Task: estimate the PBEsol on HSE06 geometries result for a Si vacancy (charge -1; spin moment 1 μB; 0.9 Å into the Si from the interface; nearest its centre are Si at 1.3 Å, Si at 1.9 Å and O at 1.9 Å) in a stack of SiO2/Si(111) (remark: atoms' shifts narrowly missed their lab check; one small model of the interface; the carrier is trapped on other atoms nearby).
Answer: initial-state Si 2p binding energy shift due to the defect, for a single atom 1.3 Å from the defect centre 0.11 eV, initial-state Si 2p binding energy shift due to the defect, for a single atom 1.9 Å from the defect centre -0.09 eV, initial-state O 1s binding energy shift due to the defect, for a single atom 1.9 Å from the defect centre -0.36 eV, initial-state Si 2p binding energy shift due to the defect, for a single atom 2.2 Å from the defect centre -0.17 eV, initial-state Si 2p binding energy shift due to the defect, for a single atom 2.4 Å from the defect centre -0.33 eV and initial-state O 1s binding energy shift due to the defect, for a single atom 3.0 Å from the defect centre -0.28 eV